Computed values

When wurtzite Al0.67Sc0.33N(0001) sandwiched between short-circuited W-terminated WN(0001) electrodes (t = 8 cation layers, ordered zigzag chains of minority cations, WN (NiAs type) strained to film, monodomain, abrupt interfaces) is calculated with r²SCAN+rVV10 (remark: not checked against measurements), the out-of-plane electric field in the film (negative if it opposes the polarization) is 5.4 MV/cm.
When a shorted capacitor of wurtzite AlN (0001) between RhAl(110) electrodes (8 cation planes thick, CsCl-type RhAl strained to fit the film, abrupt single-domain model) is calculated with RPBE on r²SCAN+rVV10 geometries (remark: not checked against measurements; the electrode is strained by up to 6.4%; sensitive to the k-mesh), the out-of-plane electric field in the film (negative if it opposes the polarization) is -0.9 MV/cm.
When polar o-phase (Pca21) ZrO2(001) with RuAl(110) top and bottom contacts shorted together (single-domain film of 8 cation layers, sharp interfaces, RuAl (CsCl structure) strained to the film lattice, P relative to cubic fluorite) is calculated with RPBE on r²SCAN+rVV10 geometries (remark: not checked against measurements), the out-of-plane electric field in the film (negative if it opposes the polarization) is 1.0 MV/cm.
We ran LDA on r²SCAN+rVV10 geometries on (0001)-oriented wurtzite Al0.67Sc0.33N between shorted (111)-oriented aluminum electrodes (8 cation planes thick, ordered alloy with zigzag chains of the rarer cation, fcc Al strained to fit the film, abrupt single-domain model, with 1/3 N removed for each outermost cation at its top interface, polarized away from the top interface) (remark: not checked against measurements) and found that its out-of-plane electric field in the film (negative if it opposes the polarization) is 1.7 MV/cm.
When wurtzite AlN(0001) sandwiched between short-circuited Ti-terminated TiB2(0001) electrodes (monodomain ferroelectric 8 cation layers thick, AlB2-type TiB2 constrained to its in-plane lattice, abrupt interfaces) is calculated with TASK on r²SCAN+rVV10 geometries (remark: not checked against measurements), the out-of-plane electric field in the film (negative if it opposes the polarization) is 11.8 MV/cm.
We ran RPBE on r²SCAN+rVV10 geometries on a short-circuited Ta(001)/Hf0.5Zr0.5O2(001)/Ta(001) capacitor with the film in the ferroelectric Pca2_1 phase (sharp-interface monodomain model, 8 cation planes, ordered alloy supercell, Ta (bcc, Im-3m) strained to the film's in-plane cell, cubic fluorite reference for P) (remark: not checked against measurements) and found that its out-of-plane electric field in the film (negative if it opposes the polarization) is -1.7 MV/cm.
We ran PBEsol on r²SCAN+rVV10 geometries on a shorted capacitor of polar (Pca21) Hf0.5Zr0.5O2 (111) between Co(0001) electrodes (6 cation planes thick, ordered alloy, hcp Co strained to fit the film, abrupt single-domain model, polarization counted from cubic fluorite) (remark: not checked against measurements) and found that its out-of-plane electric field in the film (negative if it opposes the polarization) is -0.1 MV/cm.
We ran r²SCAN+rVV10 on an MFM capacitor at V = 0 (film: Pca21 Hf0.5Zr0.5O2 (001), both electrodes: Mo (110)) (8 cation planes thick, ordered alloy, bcc Mo strained to fit the film, abrupt single-domain model, polarization counted from cubic fluorite, with 1/2 O removed and 1/2 F added for each outermost cation at its top interface, polarized toward the top interface) (remark: not checked against measurements) and found that its out-of-plane electric field in the film (negative if it opposes the polarization) is -0.8 MV/cm.
We ran LDA on r²SCAN+rVV10 geometries on a shorted capacitor of wurtzite AlN (0001) between W(110) electrodes (8 cation planes thick, bcc W strained to fit the film, abrupt single-domain model) (remark: not checked against measurements) and found that its out-of-plane electric field in the film (negative if it opposes the polarization) is 4.6 MV/cm.
When a shorted capacitor of wurtzite Al0.67Sc0.33N (0001) on Pt(111) and under Al(111) (8 cation planes thick, ordered alloy with zigzag chains of the rarer cation, fcc Pt and fcc Al strained to fit the film, abrupt single-domain model, polarized away from the top interface) is calculated with r²SCAN+rVV10 (remark: not checked against measurements; an electrode reconstructed), the out-of-plane electric field in the film (negative if it opposes the polarization) is 6.8 MV/cm.
We ran r²SCAN+rVV10 on a polar tetragonal (P4mm) BaTiO3(001) slab between the (001) faces of two short-circuited silver electrodes (17 cation planes thick, ending in TiO2, fcc Ag strained to fit the film, abrupt single-domain model) (remark: not checked against measurements; sensitive to the k-mesh; sensitive to spin; carriers spilled into the film in r2SCAN+rVV10, so barriers and fields reflect a pinned band edge, not the interface) and found that its out-of-plane electric field in the film (negative if it opposes the polarization) is -0.2 MV/cm.
When a shorted capacitor of tetragonal (P4mm) KNbO3 (001) between Ag(001) electrodes (16 cation planes thick, ending in NbO2 below and KO above, fcc Ag strained to fit the film, abrupt single-domain model, polarized toward the top interface) is calculated with TASK on r²SCAN+rVV10 geometries (remark: not checked against measurements; sensitive to the k-mesh; carriers spilled into the film in r2SCAN+rVV10, so barriers and fields reflect a pinned band edge, not the interface), the out-of-plane electric field in the film (negative if it opposes the polarization) is 4.5 MV/cm.